Calculated properties

V3Fe5 in R32 by r2SCAN+rVV10 (remark: doubtful) → E_form -0.05 eV atom⁻¹